DFT results

| crystal | space group | case | method | remark | result |
|---|---|---|---|---|---|
| W₂Ti₂C₃ | R3m | - | mBEEF | doubtful: it includes the strain energy of another functional's geometry | E_form -0.4 eV per atom |
| Ni₅MnP | P4/mmm | - | WC | - | magnetization M 0.6 μB/atom |
| Na₂HCl | P4/mmm | - | PBEsol | - | bulk modulus 25 GPa |
| Sn₂GaIn₂Mg | Ibam | - | r²SCAN+D3(BJ) | - | average volume per atom 25 A^3/atom |
| VSn4S8Se2 | P3m1 | - | rev-vdW-DF2 | - | electronic density of states near the Fermi level (within about 0.4 eV) 0.228 states/eV per atom; spin polarisation in the vicinity of the Fermi level 66.44 %; max. atomic spin moment ms 1.230 Bohr magnetons |
| La3RhCd3Sn2 | P-62m | - | mBEEF | doubtful: it includes the strain energy of another functional's geometry | E_form -0.7 eV per atom |
| Ni₃SrB | Imma | - | PBEsol | - | bulk modulus 109 GPa |
| Zn₄SbP₃Br₄ | Cm | - | PET-OMAD-S+D3(BJ) (machine-learned potential) | - | lowest q = 0 optical phonon frequency ν_opt (minus sign if imaginary) 42.77 cm-1 |
| Zr₂AuAg₃K₄S₈ | C2 | - | HSE06 | - | conduction-band effective mass 0.39 m₀ |
| ordered ScTe₀.₅Se₀.₅ | P4/mmm | - | LDA | - | electronic density of states near the Fermi level (within about 0.2 eV) 0.640 states/eV per atom; mean magnitude of the group velocity on the Fermi surface 5.835 10⁵ m/s; shear modulus (VRH average) 38.49 GPa; polycrystalline Young's modulus (Hill) 100.4 GPa; elastic stiffness constant C11 136.9 GPa; elastic stiffness constant C12 97.71 GPa |
| ordered Zr₀.₅Ti₁.₅Ni₂InSb | C2 | - | HSE06 | - | computed direct band gap 0.575 eV; harmonic average of the effective mass of holes over crystal directions 0.740 m₀ |
| Pr₂O₂Se | P3̄m1 | with the lattice vectors of Pr₂O₂S | MS-B86bl | doubtful: the cell isn't fully relaxed | electronic density of states near the Fermi level (within about 0.2 eV) 1.733 states/eV per atom; spin polarisation in the vicinity of the Fermi level 100 %; max. atomic spin moment ms 1.902 Bohr magnetons |
| GaMnZr₂Hf₃Sb₂ | Amm2 | moments aligned ferromagnetically | PBEsol | - | average volume per atom 21 A^3/atom |
| InCo₄Sc₅ | P4/mmm | - | HSE03 | - | electronic density of states near the Fermi level (within about 0.2 eV) 0.329 states/eV per atom; spin polarisation in the vicinity of the Fermi level 1.17 %; max. atomic spin moment ms 1.659 Bohr magnetons |
| VNiO₄ | Imma | - | r2SCAN | - | computed Eg 0.3 eV |
| NbHf₃CN₂ | Imm2 | - | PET-OMat-S (machine-learned potential) | - | E_form -1.2 eV per atom |
| Sc₄Po₃Te | Pm3̄m | - | HSE06 | - | electronic density of states near the Fermi level (within about 0.2 eV) 0.821 states/eV per atom; shear modulus (VRH average) 19.61 GPa; polycrystalline Young's modulus (Hill) 53.28 GPa; elastic stiffness constant C11 152.7 GPa; elastic stiffness constant C12 17.86 GPa; elastic stiffness constant C44 5.62 GPa |
| ordered VSe₁.₅Te₀.₅ | R3m | - | rVV10 | - | electronic density of states near the Fermi level (within about 0.2 eV) 0.401 states/eV per atom; spin polarisation in the vicinity of the Fermi level -63.15 %; max. atomic spin moment ms 0.950 Bohr magnetons |
| In₂CaSe₄ | P4̄2m | - | B3LYP | - | computed Eg 2.2 eV |
| GaAuPd₂ | P4₂/mmc | - | PBEsol | - | E_form -0.4 eV per atom |
| monoclinic BiBaO₃ | C2/m | +5.4% shear, axes [010] and [100] | r2SCAN | - | elastic strain energy 5.657 meV atom⁻¹; shear stress 2.284 GPa |
| Al₈NbTi₃ | Cm | [010] axis strained uniaxially by +2% | BEEF-vdW | - | electronic density of states near the Fermi level (within about 0.4 eV) 0.458 states/eV per atom |
| IrSbTe | P2₁3 | - | r2SCAN | - | harmonic average of the effective mass of holes over crystal directions 0.286 m₀ |
| AlRuCrHf | F4̄3m | +2.4% (111) biaxial strain, out-of-plane dimension fixed | WC | doubtful: the k-mesh, or the interpolation on it, may be too coarse | magnetization M 0.7 μB/atom |